Calculated properties

The reaction C5H4N* + H2O → pyridine + OH* at a full inhibitor layer of pyridine (bound by pyridine → C5H4N* + H*; 3.8 per nm²) on bare C54-TiSi2(001) (1.57 nm² cell) was studied in r²SCAN+rVV10 (remark: this method missed its lab check on layers' densities and losses; the slab has a lower form), where its transition-state energy relative to the adsorbed state equals 0.83 eV and its energy of the transition state with respect to the separated reactants equals 0.39 eV.

The reaction Ru(acac)2(CO)2 → Ru(acac)2(CO)* + CO (Ru(acac)2(CO)2 = bis(acetylacetonato)dicarbonylruthenium) on amorphous Si3N4 with 4.3 NH2 and 4.3 NH per nm² (2.33 nm² cell) was studied in HSE06-D3(BJ)//r²SCAN+rVV10 (remark: r2SCAN+rVV10 missed its lab check on barriers; its edge-sharing tetrahedra may be unusually reactive; one patch of a glass that a learned potential made; the saddle may be that of another motion; the slab has a lower form), where its transition-state energy relative to the adsorbed state equals 1.75 eV and its energy of the transition state with respect to the separated reactants equals 0.60 eV.

Within rev-vdW-DF2//r²SCAN+rVV10, the reaction Mo(MeCp)(CO)2(NO) → Mo(MeCp)(CO)(NO)* + CO (Mo(MeCp)(CO)2(NO) = dicarbonyl(methylcyclopentadienyl)(nitrosyl)molybdenum) at a full inhibitor layer of bis(dimethylamino)dimethylsilane (bound by SiMe2(NMe2)2 + H* → SiC4H12N* + C2H7N; 2.1 per nm²), less one molecule per cell, on amorphous SiO2 with 4.1 OH per nm² (1.45 nm² cell) (remark: not checked against measurements; one patch of a glass that a learned potential made; the reference layer relaxed to a lower form; the slab has a lower form) is found to have an energy of the transition state with respect to the separated reactants of 1.48 eV, a transition-state energy relative to the adsorbed state of 2.14 eV, a shift of the transition-state energy by the inhibitor, inhibited less uninhibited surface, each at its best site of 0.58 eV, a reaction energy with the products still adsorbed, referenced to the separated reactants of 1.45 eV and a net reaction energy with reactants and products at infinite separation of 1.39 eV.

The reaction C6H15O3Si* + H2 → Si(nPr)(OMe)3 + H* at a full inhibitor layer of trimethoxy(propyl)silane (bound by Si(nPr)(OMe)3 → SiC6H15O3* + ½ H2; 1.8 per nm²) on bare Pt(111) (1.67 nm² cell, gas at 10 Pa) was studied in transition-state theory on optB88-vdW//r²SCAN+rVV10 (remark: r2SCAN+rVV10 missed its lab check on layers' densities and losses; the saddle may be that of another motion), where its Arrhenius Ea of the reaction from the adsorbed state at 250 °C equals 0.31 eV, its log10(k/s⁻¹) from the adsorbed state at 250 °C equals 8.7, its log10 of the reverse rate constant in s⁻¹ at 250 °C equals 2.9 and its log10 of the reaction probability per impingement at T = 250 °C equals -4.8.

Within transition-state theory on r²SCAN+rVV10 (no better than guessing on published processes), the initial uptake of (cyclopentadienyl)tris(dimethylamido)hafnium with no inhibitor on Si(110), with one H on each top Si atom versus amorphous SiO2 with 4.1 OH per nm² (precursor at 10 Pa) (remark: this method missed its lab check on sticking probabilities; first steps on ideal surfaces, not a film's selectivity; one patch of a glass that a learned potential made; the slab has a lower form; this approach missed its lab check on selectivity; uptake on H-terminated Si(110) may be too high) is found to have a log10 of the uptake rate on H-terminated Si(110) over that on SiO2 at 150 °C of -8.5, a log10 of the uptake rate on H-terminated Si(110) over that on SiO2 at 250 °C of -8.2 and a log10 of the uptake rate on H-terminated Si(110) over that on SiO2 at 350 °C of -7.9.

Within HSE06-D3(BJ)//r²SCAN+rVV10, the reaction Ru(dmbd)(CO)3 → Ru(dmbd)(CO)2* + CO (Ru(dmbd)(CO)3 = tricarbonyl(2,3-dimethylbutadiene)ruthenium) on bare amorphous Al2O3 (1.11 nm² cell) (remark: r2SCAN+rVV10 missed its lab check on barriers; one patch of a glass that a learned potential made) is found to have a transition-state energy relative to the adsorbed state of 1.28 eV and an energy of the transition state with respect to the separated reactants of 0.04 eV.

MoCl5 adsorbed on amorphous HfO2 with 6.7 F per nm² (1.19 nm² cell) was studied in transition-state theory on optB88-vdW//r²SCAN+rVV10 (remark: not checked against measurements; one patch of a glass that a learned potential made; the slab has a lower form), where its kB T² d ln k_des/dT for molecular desorption at 250 °C equals 1.50 eV, its log10[k_des,mol (s⁻¹)] at 150 °C equals -0.1, its log10[k_des,mol (s⁻¹)] at 250 °C equals 3.4, its log10[k_des,mol (s⁻¹)] at 350 °C equals 5.7 and its log10[k_des,mol (s⁻¹)] at 450 °C equals 7.3.

Within transition-state theory on r²SCAN+rVV10, tricarbonyl(trimethylenemethane)ruthenium adsorbed on a full inhibitor layer of 1,2-ethanedithiol (bound by ethanedithiol → C2H5S2* + ½ H2; 3.4 per nm²), less one molecule per cell, on bare TiN(100) (1.78 nm² cell) (remark: not checked against measurements; the reference layer relaxed to a lower form; with estimated vibrations) is found to have a kB T² d ln k_des/dT for molecular desorption at 250 °C of 0.91 eV, a base-10 logarithm of the Arrhenius A factor for non-dissociative desorption in s⁻¹ at 250 °C of 19.3, a log10[k_des,mol (s⁻¹)] at 150 °C of 8.5, a log10[k_des,mol (s⁻¹)] at 250 °C of 10.6 and a log10[k_des,mol (s⁻¹)] at 350 °C of 12.0.

The reaction Ru(tmm)(CO)3 → C7H5O3Ru* + H* (by C-H scission; Ru(tmm)(CO)3 = tricarbonyl(trimethylenemethane)ruthenium) at a full inhibitor layer of diethyl sulfide (bound by Et2S → C2H5S* + C2H5*; 2.5 per nm²) on clean (0001) surface of ruthenium (1.57 nm² supercell) was studied in rev-vdW-DF2//r²SCAN+rVV10 (remark: not checked against measurements; the inhibitors move aside, over an unknown barrier), where its reaction energy with the products still adsorbed, referenced to the separated reactants equals -0.79 eV.

Within transition-state theory on optB88-vdW//r²SCAN+rVV10, the reaction MoCl5 → MoCl4* + Cl* at a full inhibitor layer of phenylphosphonic acid (bound by PhPO3H2 → PC6H6O3* + ½ H2; 2.0 per nm²), less one molecule per cell, on clean (110) surface of tungsten (1.48 nm² periodic slab, gas held at 10 Pa) (remark: not checked against measurements; from a constrained structure, not a true saddle; other bonds change too; the product can fall back, so it assumes a further step that takes 1 s; with estimated vibrations) is found to have a log10 of the net rate per site in s⁻¹ at 250 °C, ignoring competing reactions of 3.3, a log10 of the net rate per site in s⁻¹ at 400 °C, ignoring competing reactions of 2.8 and a log10 of the net rate per site in s⁻¹ at 550 °C, ignoring competing reactions of 2.5.

The reaction O-H* + Ru(tmm)(CO)3 → O-Ru(CO)3(tmm·H)* (Ru(tmm)(CO)3 = tricarbonyl(trimethylenemethane)ruthenium) at a full inhibitor layer of ethanol (bound by EtOH + OH* → C2H5O* + H2O; 3.4 per nm²) on native oxide of molybdenum, modeled as amorphous MoO3 with 4.1 OH per nm² (1.46 nm² supercell) was studied in r²SCAN+rVV10 (remark: not checked against measurements; from a constrained structure, not a true saddle; one patch of a glass that a learned potential made), where its energy of the transition state with respect to the separated reactants equals 0.06 eV, its transition-state energy relative to the adsorbed state equals 0.77 eV and its shift of the transition-state energy by the inhibitor, inhibited less uninhibited surface, each at its best site equals 0.01 eV.

Within rev-vdW-DF2//r²SCAN+rVV10, the reaction Si(NCO)4 → Si(NCO)3* + NCO* at a full inhibitor layer of butanethiol (bound by BuSH → C4H9S* + ½ H2; 6.1 per nm²) on clean (111) surface of copper (1.48 nm² supercell) (remark: not checked against measurements; from a constrained structure, not a true saddle; includes a rearrangement of the surface; the inhibitors move aside, over an unknown barrier) is found to have an energy of the transition state with respect to the separated reactants of 5.63 eV, a transition-state energy relative to the adsorbed state of 5.99 eV and a shift of the transition-state energy by the inhibitor, inhibited less uninhibited surface, each at its best site of 5.04 eV.

The reaction Hf(OiPr)4 → Hf(OiPr)3* + OiPr* (Hf(OiPr)4 = tetraisopropoxohafnium) on clean (0001) surface of cobalt (1.47 nm² periodic slab, gas held at 10 Pa) was studied in transition-state theory on optB88-vdW//r²SCAN+rVV10 (remark: r2SCAN+rVV10 missed its lab check on sticking probabilities; the product can fall back, so it assumes a further step that takes 1 s), where its log10 of the net rate per site in s⁻¹ at 150 °C, ignoring competing reactions equals 3.8, its log10 of the net rate per site in s⁻¹ at 250 °C, ignoring competing reactions equals 3.4, its log10 of the net rate per site in s⁻¹ at 350 °C, ignoring competing reactions equals 2.9 and its log10 of the net rate per site in s⁻¹ at 450 °C, ignoring competing reactions equals 0.6.

The reaction NiCp2 → NiC10H10* (in which the surface's Si-Si bond parts; NiCp2 = bis(cyclopentadienyl)nickel) on Si(100)-(2×1), with one H on each dimer atom (1.18 nm² cell, gas at 10 Pa) was studied in transition-state theory on rev-vdW-DF2//r²SCAN+rVV10 (remark: this method missed its lab check on sticking probabilities; a spin crossing wasn't calculated; its electronic state is in doubt; with estimated vibrations), where its log10(k/s⁻¹) from the adsorbed state at 250 °C equals -2.6.

Within transition-state theory on r²SCAN+rVV10, HfCl4 adsorbed on a full inhibitor layer of acetic acid (bound by AcOH + OH* → C2H3O2* + H2O; 4.5 per nm²), less one molecule per cell, on m-ZrO2(-111) hydroxylated with 4.5 bridging OH nm⁻² (1.33 nm² periodic slab, gas held at 10 Pa) (remark: not checked against measurements; with estimated vibrations) is found to have a lg θeq for molecular adsorption at 250 °C, with no reactions considered of 0.0.

Within transition-state theory on HSE06-D3(BJ)//r²SCAN+rVV10 (no better than guessing on published processes), the initial uptake of SiCl4 with no inhibitor on Si0.5Ge0.5(100) (2×1) with a single Cl on each atom of every dimer versus amorphous SiO2, 4.1 OH/nm² (10 Pa precursor partial pressure) (remark: r2SCAN+rVV10 missed its lab check on sticking probabilities; first steps on ideal surfaces, not a film's selectivity; one patch of a glass that a learned potential made; the limits are for a further step that takes 1 s or no time; the reference surface relaxed to a lower form; the slab has a lower form; this approach missed its lab check on selectivity) is found to have a log10[r_uptake(Cl-terminated SiGe)/r_uptake(SiO2)] at 400 °C (lower bound) of -17.8, a log10[r_uptake(Cl-terminated SiGe)/r_uptake(SiO2)] at 500 °C (lower bound) of -17.1, a log10[r_uptake(Cl-terminated SiGe)/r_uptake(SiO2)] at 600 °C (lower bound) of -16.6, a log10 uptake rate ratio (Cl-terminated SiGe over SiO2, 400 °C, upper bound) of -16.1, a log10 uptake rate ratio (Cl-terminated SiGe over SiO2, 500 °C, upper bound) of -13.8 and a log10 uptake rate ratio (Cl-terminated SiGe over SiO2, 600 °C, upper bound) of -12.1.